Calculated properties

1. Al3InN4 (space group Pm-3m, No. 221), neutral point defect V_Al, 32-atom supercell, elemental reference states: SevenNet-l3i5 (machine-learned potential) formation energy 4.72 eV
2. HfZrSe4 (space group P-3m1, No. 164), neutral point defect V_Se (next to 3 Hf), 24-atom supercell, elemental reference states: PET-OMat-S+D3(BJ) (machine-learned potential) formation energy 3.66 eV
3. WMoS3Se (space group P3m1, No. 156), neutral point defect O_i, 24-atom supercell, elemental reference states: LAK (remark: doubtful: it includes the strain energy of another functional's geometry) formation energy 2.01 eV
4. Sn3SiS8, neutral Si-on-Sn antisite (site 1 of 2) in a sheet, 24-atom cell, from the pure elements: GGA-PBEsol formation energy -0.42 eV
5. AgAuO (space group Cmme, No. 67), neutral point defect V_O, 24-atom supercell, elemental reference states: r²SCAN formation energy 0.77 eV
6. Rb2WO4 (space group P-1), neutral O vacancy (site 1 of 3), 28-atom cell, from the pure elements: GGA-PBEsol formation energy 4.94 eV
7. niobium indium carbide MAX phase, neutral point defect N_i, 32-atom supercell, elemental reference states: optB88-vdW (remark: doubtful: it includes the strain energy of another functional's geometry) formation energy 0.90 eV
8. InAlPSb (space group Pmm2), neutral Al-on-In antisite, 32-atom cell, from the pure elements: PBE+D3(BJ) (remark: doubtful: it includes the strain energy of another functional's geometry) formation energy -0.46 eV
9. CdZnS2 (space group P-4m2, No. 115), neutral point defect Cd_S, 32-atom supercell, elemental reference states: r²SCAN formation energy 4.37 eV
10. Mg2HgSeTe2 (space group I-4m2, No. 119), neutral point defect Mg_Hg, 30-atom supercell, +2.4% in-plane biaxial strain, (001)-oriented in the ordered crystal's frame, pure-element reservoirs: r²SCAN (remark: doubtful: it includes the strain energy of another functional's geometry) formation energy -1.78 eV
11. Ge7Si3 (space group Cm), neutral Ge vacancy (site 1 of 7), 30-atom cell, Ge-rich: PET-OMat-S (machine-learned potential) formation energy 2.33 eV
12. Si4Ge3Sn (space group P3m1, No. 156), neutral point defect V_Si (next to 1 Ge and 3 Sn), 32-atom supercell, elemental reference states: vdW-DF-cx (remark: doubtful: it includes the strain energy of another functional's geometry) formation energy 0.83 eV
13. copper diselenide (space group Pnnm, No. 58), neutral point defect H_i, supercell of 24 atoms, under selenium-rich conditions: PET-OMat-S (machine-learned potential) formation energy 0.58 eV
14. SnSiS2Se2 (space group Pm), neutral S vacancy (next to 2 Si and 1 Sn), 24-atom cell, from the pure elements: SevenNet-l3i5+D3(BJ) (machine-learned potential) formation energy 0.97 eV
15. W3MoS8 (space group Imm2, No. 44), neutral point defect V_S (site 2 of 4), 24-atom supercell, elemental reference states: PBE+D3(BJ) formation energy 3.46 eV
16. HfCo2 (space group Fd-3m), neutral Hf-on-Co antisite, 24-atom cell, Hf-rich: GGA-PBEsol formation energy 0.73 eV